Simulation summary

Calculations on Pd(001) on MgO(001) (rock salt structure) with r2SCAN+rVV10 with HSE06 band edges yield an electron Schottky barrier of 3.96 eV.
Calculations on Si→S substitution at the MoSi₂(110)/Si(001) junction interface (1.12×10¹⁴ per cm²) with HSE06 (remark: a lone dopant may differ; an idealized interface; the same calculation in r2SCAN failed its lab check) yield an energy difference ΔE for Si-site substitution in bulk-like Si, measured from the main interface site of 2.10 eV, a dopant energy on the Si lattice site in the third Si atomic layer from the interface, relative to the primary interface site of 0.00 eV and an E_rel (Si site, MoSi₂ interior, main interface site = 0) of 2.71 eV.
Calculations on the interface between K(110) and ScN(001) with r2SCAN+rVV10 yield an interfacial spacing d of 3.08 Å.
With HSE06 + spin-orbit coupling, we obtain for the CdS₁₋ₓSeₓ (x = 0.25)–CdS₁₋ₓTeₓ (x = 0.0625) heterointerface grown on CdS₀.₇₅Se₀.₂₅(110) a CBM of CdS₀.₉₃₇₅Te₀.₀₆₂₅ relative to CdS₀.₇₅Se₀.₂₅ of 0.021 eV, a VBM of CdS₀.₇₅Se₀.₂₅ relative to CdS₀.₉₃₇₅Te₀.₀₆₂₅ of -0.106 eV, a theoretical Eg(CdS₀.₇₅Se₀.₂₅) of 1.860 eV and a theoretical Eg(CdS₀.₉₃₇₅Te₀.₀₆₂₅) of 1.775 eV.
Calculations on Ti₅Si₄(001) on SnO₂(110) with r2SCAN+rVV10 (remark: this method failed a lab check: work of separation) yield a work of interfacial separation of 2.66 J m-2.
Calculations on Pt₂Ge(101̄0) on WSi₂(001) with r2SCAN+rVV10 yield a work of interfacial separation of 3.71 J m-2, a shortest film–substrate distance of 2.23 Å and a contact potential of 0.56 eV.
With r2SCAN with HSE06 band edges, we obtain for a TiRu contact to Si(100) (remark: this method failed its lab check) an electron Schottky barrier of 0.46 eV and a hole Schottky barrier of 0.66 eV.
With HSE06 + spin-orbit coupling, we obtain for the GaN–In₀.₁₈₇₅Al₀.₀₆₂₅Ga₀.₇₅N heterointerface grown on ZnO(0001) (remark: this method failed a lab check: barrier for holes) a VBM of GaN relative to In₀.₁₈₇₅Al₀.₀₆₂₅Ga₀.₇₅N of -0.068 eV.
Calculations on Sn(100) on PbWO4(001) (scheelite structure) with r2SCAN+rVV10 yield an interfacial spacing d of 2.77 Å.
Calculations on a crystalline AuPt gate electrode on a-ZrO₂, with 2 O/nm² at the interface with r2SCAN (remark: a learned potential made the glass) yield a work function Φ of the detached electrode of 6.272 eV and a rigid work of separation of 1.832 J m-2.
Calculations on the MgWO₄(111̄)/AgInTe₂(001) heterojunction with r2SCAN+rVV10 with HSE06 band edges yield a VBM of MgWO₄ relative to AgInTe₂ of -2.87 eV and a CBM of MgWO₄ relative to AgInTe₂ of 1.15 eV.
With r2SCAN+rVV10 with HSE06 band edges, we obtain for the ZnTe(110)/CuInSe₂(110) heterojunction (remark: this method missed its lab check) a CBM of ZnTe relative to CuInSe₂ of 1.36 eV.
With r2SCAN, we obtain for a crystalline Cu gate electrode on a-HfO₂, with 2 O/nm² at the interface (remark: a learned potential made the glass; this method failed its lab check) an effective metal work function of 5.262 eV.
With r2SCAN+rVV10, we obtain for the interface between Pd(111) and α-cristobalite-structured SiO₂(001) an interfacial spacing d of 1.65 Å.
With r2SCAN, we obtain for Y3Si5 on Si(001), with segregated Ba an interface energy per unit area of 0.60 J m-2.
With r2SCAN, we obtain for a crystalline Ti₃NbC₄ gate electrode on a-HfO₂, with 2 O/nm² at the interface (remark: a learned potential made the glass; this method failed its lab check) an effective metal work function of 3.677 eV.
With r2SCAN+rVV10, we obtain for Cu₂CdSiTe₄(110) on As₂Te₃(201) a work of interfacial separation of 0.34 J m-2, a shortest film–substrate distance of 2.48 Å and a dipole-induced potential shift at the interface of 0.35 eV.
With r2SCAN+rVV10 with HSE06 band edges, we obtain for the ZnGeO₃(0001)/SeO₂(100) heterojunction a VBM of ZnGeO₃ relative to SeO₂ of 2.47 eV and a CBM of ZnGeO₃ relative to SeO₂ of 1.91 eV.
With r2SCAN+rVV10, we obtain for PtCoO₂(0001) on NdRhO₃(011) a shortest film–substrate distance of 2.00 Å and a dipole-induced potential shift at the interface of 0.84 eV.
Calculations on the MgSiAs₂(100)/MgGeP₂(100) heterojunction, fit 2 with r2SCAN+rVV10 (remark: not checked against measurements) yield a VBM of MgSiAs₂ relative to MgGeP₂ of 0.27 eV and a CBM of MgSiAs₂ relative to MgGeP₂ of 0.03 eV.
Calculations on a largely disordered CaCd gate electrode on a-ZrO₂ with r2SCAN (remark: a learned potential made the glass; this method failed its lab check) yield an effective metal work function of 3.430 eV.
With r2SCAN+rVV10 with HSE06 band edges, we obtain for YPt₂(100) deposited on WO₃(001) (remark: this method failed a lab check: a barrier's change between two metals on one substrate) an electron Schottky barrier of -0.72 eV and a hole Schottky barrier of 2.38 eV.
Calculations on the GaAs/Ge(110) heterojunction with N replacing an interfacial Ge atom (1.46×10¹⁴ per cm²) with r2SCAN yield an E_seg (from bulk Ge) of -0.32 eV.
With r2SCAN+rVV10, we obtain for TiSe(101̄0) on LaZn(110) a work of interfacial separation of 1.47 J m-2, a shortest film–substrate distance of 2.78 Å and a contact potential of 0.86 eV.